Calculated properties

ωB97M-V//ωB97X-D3(BJ) run on gas-phase dissociative electron attachment e⁻ + (SiMe2OMe)2O → (CH3)2SiOSi(CH3)2OCH3⁻ + OCH3, parent molecule: 1,3-dimethoxytetramethyldisiloxane (remark: not checked against measurements) finished: thermodynamic threshold energy at 0 K = 4.05 eV
harmonic transition-state theory on optB88-vdW//rev-vdW-DF2 run on elementary step cyclo[CCHCH(O)CHCH]* + O* -> cyclo[CCCH(O)CHCH]* + OH* on the Ir(211) surface (remark: the same calculation in rev-vdW-DF2 missed its lab check on barriers) finished: lg(kf/s⁻¹) at 200 °C, site-normalised, unit coverages = -2.5, lg(kf/s⁻¹) at 300 °C, site-normalised, unit coverages = 0.2, lg(kf/s⁻¹) at 400 °C, site-normalised, unit coverages = 2.2, lg(k_rev/s⁻¹) at 300 °C, site-normalised, unit coverages = 0.7
optB88-vdW//r2SCAN+rVV10 run on clean (110) surface of tungsten, reaction Hf(MeCp)2Me(OMe) → Hf(MeCp)2(OMe)* + Me* (Hf(MeCp)2Me(OMe) = methoxo(methyl)bis(methylcyclopentadienyl)hafnium) at a full inhibitor layer of ethanol (bound by EtOH → C2H5O* + ½ H2; 6.7 per nm²), less one molecule per cell,, simulation cell cross-section 1.48 nm² (remark: not checked against measurements; an unconfirmed saddle; the reference layer relaxed to a lower form) finished: transition-state energy relative to the separated reactants = 1.41 eV, activation energy from the adsorbed state = 2.26 eV, shift of the transition-state energy by the inhibitor, inhibited less uninhibited surface, each at its best site = 3.83 eV
transition-state theory on r2SCAN+rVV10 run on a-SiO2 with a surface OH coverage of 4.1 per nm², reaction O-[C4H12NSi]* + Hf(MeCp)2Me2 → O-Hf(MeCp)2Me* + [C4H12NSi]Me (Hf(MeCp)2Me2 = dimethylbis(methylcyclopentadienyl)hafnium) at a full inhibitor layer of bis(dimethylamino)dimethylsilane (bound by SiMe2(NMe2)2 + H* → SiC4H12N* + C2H7N; 2.1 per nm²), less one molecule per cell,, cell footprint 1.45 nm², gas pressure set to 10 Pa (remark: not checked against measurements; a higher saddle may lie on the way; from a constrained structure, not a true saddle; one patch of a glass that a learned potential made; the reference layer relaxed to a lower form; the slab has a lower form; the true top may be higher; with estimated vibrations) finished: log10 of the first-order pre-exponential factor for reaction of the adsorbed species in s⁻¹ at 250 °C = 11.9, log10 of the forward rate constant from the adsorbed state (s⁻¹) at 250 °C = -15.0
PBEsol ΔSCF on r2SCAN+rVV10 geometries run on hydroxyl-covered (0001) face of alpha-Al2O3 bearing 15.3 bridged OH groups per square nanometre, C atom (in a molecule with no bond to the surface; bonded to 3 H and C) of intact adsorbed EtOH, adsorbed at a surface density of 0.73 × 10¹⁴ per cm² (remark: not checked against measurements) finished: core-level C 1s binding-energy shift (relative to C bonded to 3 H and C in gaseous EtOH) = -1.03 eV
r2SCAN meta-GGA run on B33 HfNi (Cmcm, orthorhombic), r2SCAN-optimized geometry with lattice parameters a < c < b finished: ρλ along the a axis at constant λ = 11.7 ×10⁻¹⁶ Ω m², (ρ₀λ)_b, constant mean free path = 14.7 ×10⁻¹⁶ Ω m², ρ₀λ product along c (constant mean free path approximation) = 17.6 ×10⁻¹⁶ Ω m², ρλ (constant λ, from direction-averaged σ) = 14.2 ×10⁻¹⁶ Ω m²
r2SCAN+rVV10 run on 4-atom Ag cluster on θ-TaN(0001) terminated by one monolayer of NH in the next N positions, most stable configuration found, no reaction with the surface (remark: this method missed its lab check; a larger cell may hold a lower, longer shape; the program warned about an electronic state; the slab's magnetism may be an artefact; a cluster changed between flat and heaped in this method; an idealized termination) finished: energy gain per atom on clustering of isolated adatoms (positive if clustering is favourable) = 1.11 eV, energy cost of splitting off one atom as an isolated adatom = 1.27 eV, formation energy per atom with respect to bulk metal = 1.53 eV, per-atom atomization energy of the supported cluster, to free atoms and the bare surface = 1.64 eV, fragmentation energy into adsorbed clusters of 2 and 2 atoms = 1.11 eV
B3LYP-D4/C-PCM run on the second intermediate in the aqueous cleavage of the Si-O bond of SiH(OH)2-OSiH3 (a cluster model of hydrogen silsesquioxane) by water (helped by H3PO4), 3 further explicit waters, etchant at 1 mol/L, associative path; at this point: adduct finished: Si-O bond distance (bond to the leaving group) = 1.812 Å